Calculated properties

Within r2SCAN, C15 HfZn2 [Fd-3m] is found to have an E_form of -0.3 eV/atom. tetragonal Y2PdIn [P4/mmm] was studied in r2SCAN, where its E_form equals -0.7 eV/atom. Within r2SCAN, tetragonal Ba2ZnGa7 [P-4m2] is found to have an absorption cross section per unit volume of a small sphere in water from 400 to 700 nm of 11 μm²/μm³ and an absorption cross section per unit volume of a small sphere in water from 700 to 1350 nm of 5.6 μm²/μm³. Within HSE06, orthorhombic NaSCN [Pnma] is found to have a calculated band gap E_g of 5.3 eV. BaOsO3 [Pm-3m] was studied in r2SCAN, where its intensity reflection coefficient at 450 nm equals 11 %, its intensity reflection coefficient at 550 nm equals 23 %, its intensity reflection coefficient at 633 nm equals 29 % and its intensity reflection coefficient at 650 nm equals 29 %. tetragonal Ti4Pd [I4/mmm] was studied in r2SCAN, where its orbital-resolved DOS at E_F for Ti 3d (eV⁻¹ per Ti atom) equals 0.87 and its orbital-resolved DOS at E_F for Pd 4d (eV⁻¹ per Pd atom) equals 0.15. triclinic Bi34Ir3Br37 [P1] was studied in r2SCAN+rVV10, where its formation energy relative to the convex hull equals 32 meV atom⁻¹, its cohesive energy E_c equals 2.74 eV/atom, its mass per unit volume equals 7.29 g/cm³ and its ΔE_f with SOC equals -0.502 eV/atom. Within r2SCAN+rVV10, monoclinic C7H7BrO [P21] is found to have a H–O nearest-neighbor distance of 0.99 angstrom, a C–H nearest-neighbor distance of 1.08 angstrom, a shortest C–C bond length of 1.39 angstrom and a C–Br nearest-neighbor distance of 1.90 angstrom. EuNiAmSbO6 [F-43m] was studied in r2SCAN+U, where its volume magnetization μ_0M equals 1.04 T and its spin polarization at E_F equals 100 %. Within r2SCAN, monoclinic Cu2ZrSn2S5 [C2/m] is found to have a r2SCAN gap without SOC of 0.36 eV. NiAl3 [Pnma] was studied in r2SCAN, where its elastic stiffness constant C11 equals 215 GPa, its elastic stiffness constant C12 equals 80.2 GPa, its elastic stiffness constant C13 equals 86.2 GPa, its elastic stiffness constant C22 equals 229 GPa, its elastic stiffness constant C23 equals 74.6 GPa and its elastic stiffness constant C33 equals 207 GPa. monoclinic Mn(CO3)2 [P21/c] was studied in r2SCAN+U, where its mean local plus induced spin moment per Mn atom equals 3 Bohr magnetons. Rb2BeMnS4 [Fddd] was studied in r2SCAN+rVV10, where its occupation n_4p per Rb atom equals 6.0, its Rb 4p-band center vs. VBM (occupied states) equals -10.61 eV, its occupation n_3d per Mn atom equals 5.3, its Mn 3d-band center vs. VBM (occupied states) equals -2.92 eV, its occupation n_3p per S atom equals 4.8 and its S 3p-band center vs. VBM (occupied states) equals -2.39 eV. Within r2SCAN, YRh4Bi [F-43m] is found to have an intensity reflection coefficient at 450 nm of 55 %, an intensity reflection coefficient at 550 nm of 64 %, an intensity reflection coefficient at 633 nm of 69 % and an intensity reflection coefficient at 650 nm of 69 %. triclinic C13H3BBr6F2N2S [P-1] was studied in r2SCAN+rVV10, where its formation energy relative to the convex hull equals 268 meV atom⁻¹, its cohesive energy E_c equals 5.05 eV/atom and its mass per unit volume equals 2.71 g/cm³. Within r2SCAN, tetragonal Sn2GeSi [I-42d] is found to have a Sn–Si nearest-neighbor distance of 2.61 angstrom and a Sn–Ge nearest-neighbor distance of 2.65 angstrom. Sr2CuTaS5 [Cmc21] was studied in r2SCAN, where its electric field gradient (EFG) V_zz at copper nuclei equals -4.37 ×10²¹ V/m², its Cu quadrupolar asymmetry parameter η_Q equals 0.73, its magnitude of C_Q(Cu) equals 23.2 MHz, its highest nuclear quadrupole resonance frequency of copper equals 12.6 MHz, its electric field gradient (EFG) V_zz at tantalum nuclei equals -33.6 ×10²¹ V/m² and its Ta quadrupolar asymmetry parameter η_Q equals 0.07. IrZnGe2 [Cmcm] was studied in r2SCAN (remark: metallic, and in good metals electrons carry most of the heat), where its B/G equals 2.44, its longitudinal elastic wave velocity (v_l) equals 4.60 km/s, its transverse elastic wave velocity v_t equals 2.37 km/s, its average acoustic velocity equals 2.65 km/s, its Debye characteristic temperature equals 313 K and its κ_min equals 0.82 W/m-K. HfPt7 [I4/mmm] was studied in r2SCAN, where its orbital-resolved DOS at E_F for Hf 5d (eV⁻¹ per Hf atom) equals 0.12 and its orbital-resolved DOS at E_F for Pt 5d (eV⁻¹ per Pt atom) equals 0.96. Within r2SCAN+rVV10 shifted to the HSE06 gap, orthorhombic HfGeS3 [Pnma] is found to have a refractive index n along [100] at λ = 589 nm of 3.14, a refractive index at 589 nm for light polarized along b of 3.24 and a refractive index along the c axis at 589 nm of 2.95. Within r2SCAN, Hf4VBi2 [I4/mcm] is found to have a magnitude of C_Q(V) of 2.75 MHz, a highest nuclear quadrupole resonance frequency of vanadium of 0.589 MHz, an electric field gradient (EFG) V_zz at bismuth nuclei of 31.4 ×10²¹ V/m², a Bi quadrupolar asymmetry parameter η_Q of 0.43, a magnitude of C_Q(Bi) of 320 MHz and a highest nuclear quadrupole resonance frequency of bismuth of 52.6 MHz. triclinic C15H26O3S [P1] was studied in r2SCAN+rVV10, where its occupation n_2p per C atom equals 3.0, its C 2p-band center vs. VBM (occupied states) equals -4.52 eV, its occupation n_1s per H atom equals 0.7, its H 1s-band center vs. VBM (occupied states) equals -4.95 eV, its occupation n_2p per O atom equals 4.8 and its O 2p-band center vs. VBM (occupied states) equals -3.32 eV. orthorhombic LaBi2F11 [Ibam] was studied in r2SCAN, where its Bi–F nearest-neighbor distance equals 2.12 angstrom and its La–F nearest-neighbor distance equals 2.42 angstrom. cubic YScNiZn [F-43m] was studied in r2SCAN, where its E_form equals -0.3 eV/atom.